Calculated properties

Q: What does optB88-vdW//rev-vdW-DF2 give for the reaction HCl* → Cl* + H* on Ni-terminated δ-Ni2Si(100) (axes b < a < c) precovered with 2.9 PF3 per nm² (lateral cell area: 1.05 nm²) (remark: the same calculation in rev-vdW-DF2 missed its lab check on clean surfaces' barriers; any barrier to entering the layer is left out)?
A: The E$_{TS}$ − E(gas-phase reactant) is -0.43 eV.

Q: What does rev-vdW-DF2 give for the reaction Rh(acac)(cod)* → Rh(cyclo[CH2CH2CHCHCH2CHCHCH])(acac)* + H* on Rh(211) precovered with 11.2 B per nm² (1.78 nm² cell, acac: acetylacetonate, cod: 1,5-cyclooctadiene) (remark: this method missed its lab check on clean surfaces' barriers; the barrier may be far too high, as the path may not begin at the reactant's lowest pose)?
A: The E$_{TS}$ − E(gas-phase reactant) is -2.13 eV.

Q: What does optB88-vdW//rev-vdW-DF2 give for the reaction Al(CH3)2Cl* → Al(CH3)2* + Cl* on Al-terminated Al3Ti(110) precovered with 3.6 CH3CH(CH3)O per nm² (1.4 nm² cell) (remark: the same calculation in rev-vdW-DF2 missed its lab check on clean surfaces' barriers; the saddle has no imaginary mode on a rigid slab; the layer rearranges into a higher form than its reference, and a lower one may exist; any barrier to entering the layer is left out)?
A: The E$_{TS}$ − E(gas-phase reactant) is -0.63 eV.

Q: What does optB88-vdW//rev-vdW-DF2 give for the reaction Al(CH$_3$)$_2$Cl* → Al(CH$_3$)Cl* + CH$_3$* on Al-terminated RuAl(100) precovered with 1.9 PF$_3$ per nm² (lateral cell area: 1.07 nm²) (remark: the same calculation in rev-vdW-DF2 missed its lab check on clean surfaces' barriers; the surface itself rearranges)?
A: The E$_{TS}$ − E(gas-phase reactant) is -1.33 eV and the difference in gas-referenced transition-state energy between the covered and clean surfaces (covered − clean) is -0.34 eV.

Q: What does RPBE//rev-vdW-DF2 give for Al(CH$_3$)$_3$* dissociation to Al(CH$_3$)$_2$* and CH$_3$* on the Al-terminated Al$_3$Ta(110) surface at a precoverage of 5.7 I nm⁻² (lateral cell area: 1.4 nm²) (remark: any barrier to entering the layer is left out; only an estimate, as no saddle converged)?
A: The E$_{TS}$ − E(gas-phase reactant) is 0.62 eV.

Q: What does RPBE//rev-vdW-DF2 give for the reaction Ir(EtCp)(chd)* → Ir(cyclo[C(CH2CH2)CHCHCHCH])(chd)* + H* on Ir(100) (chd: 1,3-cyclohexadiene)?
A: The E$_{TS}$ − E(gas-phase reactant) is 1.20 eV.

Task: estimate the RPBE//rev-vdW-DF2 result for the reaction AlH3(N(CH3)3)* → AlH2(N(CH3)3)* + H* on Mo(110) precovered with 2.9 (CH3)3CN per nm² (lateral cell area: 1.75 nm²).
Answer: E$_{TS}$ − E(gas-phase reactant) -0.50 eV

Q: What does RPBE//rev-vdW-DF2 give for the reaction Cu(P(CH3)3)(Cp)* → Cu(P(CH3)3)* + (Cp)* on Al-terminated θ-CuAl2(001) precovered with 21.9 Cu per nm² (lateral cell area: 1.83 nm²) (remark: the layer has a lower arrangement that the search missed; the saddle has no imaginary mode on a rigid slab; the layer is metastable)?
A: The E$_{TS}$ − E(gas-phase reactant) is -0.77 eV and the difference in gas-referenced transition-state energy between the covered and clean surfaces (covered − clean) is -0.31 eV.

Task: estimate the r²SCAN+rVV10//rev-vdW-DF2 result for SiHCl$_3$* dissociation to SiHCl$_2$* + Cl* over F-precovered (13.2 nm⁻²), Si-terminated C54-TiSi$_2$(111) (lateral cell area: 1.36 nm²) (remark: the same calculation in rev-vdW-DF2 missed its lab check on clean surfaces' barriers; the surface itself rearranges; counts from the reactant's rearranged layer; the search may have missed a lower arrangement of the layer; may include a further rebuilding of the surface; the layer is metastable; further bonds break past the saddle).
Answer: E$_{TS}$ − E(gas-phase reactant) 2.41 eV and difference in gas-referenced transition-state energy between the covered and clean surfaces (covered − clean) 2.06 eV

Task: estimate the r²SCAN+rVV10//rev-vdW-DF2 result for the cleavage of N$_2$H$_4$* into NH$_2$NH* and H* on the (0001) face of ruthenium predosed with 1.3 chd per square nanometre (1.59 nm² cell, chd: 1,3-cyclohexadiene) (remark: the same calculation in rev-vdW-DF2 missed its lab check on clean surfaces' barriers; the search may have missed a lower arrangement of the layer; any barrier to entering the layer is left out).
Answer: E$_{TS}$ − E(gas-phase reactant) -0.69 eV

Q: What does optB88-vdW//rev-vdW-DF2 give for the reaction AlH3(N(CH3)3)* → AlH2(N(CH3)3)* + H* on Al/Sc-terminated Al3Sc(111) precovered with 2.5 (MeCp) per nm² (lateral cell area: 2.03 nm²) (remark: the same calculation in rev-vdW-DF2 missed its lab check on clean surfaces' barriers; the surface itself rearranges; may include a further rebuilding of the surface)?
A: The E$_{TS}$ − E(gas-phase reactant) is -0.64 eV.

Task: estimate the optB88-vdW//rev-vdW-DF2 result for Co(CH$_2$CHCH$_2$)(CO)$_3$* → Co(CO)$_3$* + CH$_2$CHCH$_2$* on Co(0001) (remark: the same calculation in rev-vdW-DF2 missed its lab check; it probably has a faster way to split).
Answer: E$_{TS}$ − E(gas-phase reactant) -2.20 eV

Q: What does RPBE//rev-vdW-DF2 give for W(CH$_3$)$_6$* dissociation into W(CH$_2$)(CH$_3$)$_5$* and H* on the Si-terminated (112) surface of tetragonal WSi$_2$ with 6.4 preadsorbed Cl atoms per nm² (lateral cell area: 1.24 nm²) (remark: the layer has a lower arrangement that the search missed; the surface itself rearranges; the layer rearranges into a higher form than its reference, and a lower one may exist; may include a further rebuilding of the surface; only an estimate, as no saddle converged)?
A: The E$_{TS}$ − E(gas-phase reactant) is 2.54 eV.

Task: estimate the r²SCAN+rVV10//rev-vdW-DF2 result for the reaction SiHCl3* → SiCl3* + H* on Ni/Si-terminated NiSi(111) precovered with 1.9 Me-amd per nm² (1.54 nm² cell, Me-amd: N,N'-dimethylacetamidinate) (remark: the same calculation in rev-vdW-DF2 missed its lab check on clean surfaces' barriers; the layer rearranges into a higher form than its reference, and a lower one may exist; the search may have missed a lower arrangement of the layer; any barrier to entering the layer is left out).
Answer: E$_{TS}$ − E(gas-phase reactant) 0.00 eV

Q: What does optB88-vdW//rev-vdW-DF2 give for the reaction MoO$_2$Br$_2$* → MoO$_2$Br* + Br* on Si-terminated tetragonal MoSi$_2$(112) precovered with 6.5 CH$_3$ per nm² (lateral cell area: 1.24 nm²) (remark: the same calculation in rev-vdW-DF2 missed its lab check on clean surfaces' barriers; the layer has a lower arrangement that the search missed; the saddle has no imaginary mode on a rigid slab; the surface itself rearranges; the layer rearranges into a higher form than its reference, and a lower one may exist; may include a further rebuilding of the surface)?
A: The E$_{TS}$ − E(gas-phase reactant) is -1.29 eV and the difference in gas-referenced transition-state energy between the covered and clean surfaces (covered − clean) is 1.66 eV.

Q: What does optB88-vdW//rev-vdW-DF2 give for SiH$_3$CH$_3$* → SiH$_2$CH$_3$* + H* on Co/Si-terminated CoSi(100) with 3.2 Me-amd per nm² (1.56 nm² cell, Me-amd: N,N'-dimethylacetamidinate) (remark: the same calculation in rev-vdW-DF2 missed its lab check on clean surfaces' barriers; the layer has a lower arrangement that the search missed)?
A: The E$_{TS}$ − E(gas-phase reactant) is 0.20 eV.

Q: What does rev-vdW-DF2 give for the reaction Ni(tmeda)Cl2* → Ni(CH3N(CH2)CH2CH2N(CH3)CH3)Cl2* + H* on Al/Ni-terminated NiAl(110) precovered with 7.3 CH3 per nm² (1.64 nm² cell, tmeda: tetramethylethylenediamine) (remark: this method missed its lab check on clean surfaces' barriers; any barrier to entering the layer is left out; further bonds break past the saddle)?
A: The E$_{TS}$ − E(gas-phase reactant) is 0.17 eV.

Q: What does rev-vdW-DF2 give for the reaction SiH3CH3* → CH3* + SiH3* on Si-terminated PtSi(011) (axes b < a < c) precovered with 4.4 PF3 per nm² (1.58 nm² cell) (remark: this method missed its lab check on clean surfaces' barriers; counts from the reactant's rearranged layer; the search may have missed a lower arrangement of the layer)?
A: The E$_{TS}$ − E(gas-phase reactant) is 0.92 eV and the difference in gas-referenced transition-state energy between the covered and clean surfaces (covered − clean) is -0.01 eV.

Task: estimate the optB88-vdW//rev-vdW-DF2 result for the reaction SiH$_3$CH$_3$* → CH$_3$* + SiH$_3$* on Si-terminated TaSi$_2$(10-12) precovered with 7.9 CH$_3$O per nm² (lateral cell area: 1.53 nm²) (remark: the same calculation in rev-vdW-DF2 missed its lab check on clean surfaces' barriers; the layer has a lower arrangement that the search missed; the barrier may be too high, as the path starts above the reactants' lowest state; the surface itself rearranges; counts from the reactant's rearranged layer; the top may be too high, as its layer is in a higher form than the reactant's; the search may have missed a lower arrangement of the layer; may include a further rebuilding of the surface).
Answer: E$_{TS}$ − E(gas-phase reactant) 3.39 eV

Task: estimate the RPBE//rev-vdW-DF2 result for the reaction SiF(CH3)3* → SiF(CH3)2* + CH3* on Pt(111).
Answer: E$_{TS}$ − E(gas-phase reactant) 1.76 eV

Q: What does optB88-vdW//rev-vdW-DF2 give for the reaction HI* → H* + I* on Si-terminated NbSi$_2$(10-12) precovered with 5.2 I per nm² (lateral cell area: 1.53 nm²) (remark: the same calculation in rev-vdW-DF2 missed its lab check on clean surfaces' barriers; the surface itself rearranges; any barrier to entering the layer is left out; the saddle is mainly another motion than the bond's breaking)?
A: The E$_{TS}$ − E(gas-phase reactant) is -0.41 eV.

Q: What does optB88-vdW//rev-vdW-DF2 give for the reaction SiH2I2* → SiH2I* + I* on Si-terminated IrSi(011) (axes b < a < c) precovered with 2.5 CH2CHCH2 per nm² (lateral cell area: 1.57 nm²) (remark: the same calculation in rev-vdW-DF2 missed its lab check on clean surfaces' barriers; any barrier to entering the layer is left out; the saddle is mainly another motion than the bond's breaking)?
A: The E$_{TS}$ − E(gas-phase reactant) is 0.20 eV.